Simulation summary

DD-PBE0 on HSE06 geometries run on zircon-type HfSiO4, defect pair of La on the Hf site and a vacant O site, charge 0, spin 1/2, about Cs symmetry, nucleus: O with 1 Si at 1.64 Å and 2 Hf at 2.11 to 2.32 Å, 3.29 Å from the atom with the most spin, mean of 2 alike (remark: this charge is never the stable one; the sign means little, as η is near 1) finished: eQV_zz/h at the ¹⁷O nucleus = -3.03 MHz
PBEsol on HSE06 geometries run on HfZrO4 [Pc], defect pair of C on the O site and Ga on the Hf site, polar orthorhombic phase, Hf and Zr in alternate (001) planes, charge 0, spin 1/2, on the O site with 2 Hf and 1 Zr at a mean 2.11 Å, about C1 symmetry, nucleus: O with 1 Ga at 1.95 Å and 2 Zr at 2.02 to 2.10 Å, 2.96 Å from the atom with the most spin (remark: this charge is never the stable one; the sign means little, as η is near 1) finished: eQV_zz/h at the ¹⁷O nucleus = 1.44 MHz
r2SCAN on HSE06 geometries run on MgO, defect pair of Na on the Mg site and a vacant O site, charge 0, spin 1/2, about C4v symmetry, nucleus: O with 6 Mg at 2.09 to 2.14 Å, 3.67 Å from the atom with the most spin, mean of 4 alike (remark: the sign means little, as η is near 1) finished: eQV_zz/h at the ¹⁷O nucleus = -0.60 MHz
r2SCAN on HSE06 geometries run on monoclinic Ga2O3, defect pair of Li on the Ga site and N on the O site, charge +2, spin 1/2, on the Ga site with 4 O at a mean 1.84 Å and the O site with 3 Ga at a mean 1.87 Å, about C1 symmetry, nucleus: O with 4 Ga at 1.88 to 2.10 Å, 3.63 Å from the atom with the most spin finished: eQV_zz/h at the ¹⁷O nucleus = -2.41 MHz, integrated spin magnetization in the atom's Voronoi volume = 0.008 electrons
r2SCAN on HSE06 geometries run on C-type Y2O3, Zn on the Y site, charge +2, spin 3/2, on the Y site with 6 O at a mean 2.28 Å, about C3 symmetry, nucleus: O with 3 Y at 2.30 to 2.39 Å, with the most spin, mean of 3 alike (remark: a lower, rearranged state exists; the ground state is unsure) finished: eQV_zz/h at the ¹⁷O nucleus = -13.6 MHz, integrated spin magnetization in the atom's Voronoi volume = 0.743 electrons
r2SCAN on HSE06 geometries run on corundum (Al2O3), defect pair of C on the O site and Ga on the Al site, charge -1, spin 1/2, about C1 symmetry, nucleus: O with 4 Al at 1.86 to 1.94 Å, 2.87 Å from the atom with the most spin finished: eQV_zz/h at the ¹⁷O nucleus = 2.14 MHz, integrated spin magnetization in the atom's Voronoi volume = 0.016 electrons
r2SCAN on HSE06 geometries run on α-quartz SiO2 [P3_221], defect pair of Ga on the Si site and Ge on the Si site, charge +1, spin 1, about C1 symmetry, nucleus: O with 2 Si at 1.59 to 1.64 Å, 4.88 Å from the atom with the most spin finished: eQV_zz/h at the ¹⁷O nucleus = -4.68 MHz, integrated spin magnetization in the atom's Voronoi volume = 0.081 electrons
HSE06 run on monoclinic HfO2 [P2_1/c], Ag in an interstitial position, charge 0, spin 1/2, about C1 symmetry, nucleus: O with 3 Hf at 2.15 to 2.16 Å and 1 Ag at 2.18 Å, 2.18 Å from the atom with the most spin (remark: this charge is never the stable one; the sign means little, as η is near 1) finished: eQV_zz/h at the ¹⁷O nucleus = 1.54 MHz, quadrupolar asymmetry parameter η_Q = 0.97
r2SCAN on HSE06 geometries run on monoclinic ZrO2 [P2_1/c], Ru on the Zr site, charge +2, spin 1, about C1 symmetry, nucleus: O with 1 Ru at 2.01 Å and 3 Zr at 2.21 to 2.34 Å, 2.01 Å from the atom with the most spin (remark: the ground state is unsure) finished: eQV_zz/h at the ¹⁷O nucleus = -6.42 MHz, integrated spin magnetization in the atom's Voronoi volume = 0.058 electrons